First-principles data

clean Si(001)-2×1, strained by +1.5% in its plane, neutral C atom on Si's site, 2.44 nm² cell by RPBE//r²SCAN+rVV10 (remark: r2SCAN+rVV10 missed its lab check) → segregation energy from the ninth atomic layer to the sixth atomic layer (negative if favourable) -0.06 eV
Si(001) surface with a 2×1 surface unit cell and Br termination, neutral P atom on Si's site, 2.36 nm² cell by r²SCAN+rVV10 (remark: this method missed its lab check) → segregation energy from the ninth to the sixth atomic layer, negative if favourable 0.00 eV, segregation energy from the ninth atomic layer to the top atomic layer, with that site's Br gone to the gas as ½ Br2 (negative if favourable) 0.64 eV
H-terminated Si(001)-(2×1) under −3.0% in-plane strain, neutral Ge atom on Si's site, 2.22 nm² cell by RPBE//r²SCAN+rVV10 (remark: r2SCAN+rVV10 missed its lab check) → segregation energy from the ninth to the sixth atomic layer, negative if favourable 0.00 eV
Ge(001) surface with a 2×1 surface unit cell and H termination, neutral C atom on Ge's site, 1.28 nm² cell by RPBE//r²SCAN+rVV10 (remark: r2SCAN+rVV10 missed its lab check) → segregation energy from the ninth to the sixth atomic layer, negative if favourable -0.03 eV
Ge(001) surface with a 2×1 surface unit cell and H termination, neutral Sb atom on Ge's site, 1.28 nm² cell by RPBE//r²SCAN+rVV10 (remark: r2SCAN+rVV10 missed its lab check) → segregation energy from the ninth to the sixth atomic layer, negative if favourable -0.05 eV, segregation energy from the ninth atomic layer to the top atomic layer, with that site's H gone to the gas as ½ H2 (negative if favourable) -1.26 eV
Si(001) surface with a 2×1 surface unit cell and Cl termination, neutral Sn atom on Si's site, 2.36 nm² cell by HSE06-D3(BJ)//r²SCAN+rVV10 (remark: r2SCAN+rVV10 missed its lab check) → segregation energy from the ninth to the sixth atomic layer, negative if favourable -0.01 eV
H-terminated Si(001)-(2×1) under +1.5% in-plane strain, neutral As atom on Si's site, 2.44 nm² cell by HSE06-D3(BJ)//r²SCAN+rVV10 (remark: r2SCAN+rVV10 missed its lab check; its electronic state is in doubt) → segregation energy from the ninth to the sixth atomic layer, negative if favourable -0.01 eV, segregation energy from the ninth atomic layer to the top atomic layer, with that site's H gone to the gas as ½ H2 (negative if favourable) -0.77 eV
Si(001) surface with a 2×1 surface unit cell and Cl termination, neutral Pb atom on Si's site, 2.36 nm² cell by ωB97M-V//r²SCAN+rVV10 (remark: r2SCAN+rVV10 missed its lab check) → segregation energy from the ninth to the sixth atomic layer, negative if favourable -0.01 eV
Ge(001) surface with a 2×1 surface unit cell and H termination, neutral P atom on Ge's site, 1.28 nm² cell by RPBE//r²SCAN+rVV10 (remark: r2SCAN+rVV10 missed its lab check) → segregation energy from the ninth to the sixth atomic layer, negative if favourable -0.03 eV, segregation energy from the ninth atomic layer to the top atomic layer, with that site's H gone to the gas as ½ H2 (negative if favourable) -0.82 eV
Ge(001) surface with a 2×1 surface unit cell and H termination, neutral B atom on Ge's site, 1.28 nm² cell by r²SCAN+rVV10 (remark: this method missed its lab check) → segregation energy from the ninth to the sixth atomic layer, negative if favourable 0.01 eV, segregation energy from the ninth atomic layer to the top atomic layer, with that site's H gone to the gas as ½ H2 (negative if favourable) 0.75 eV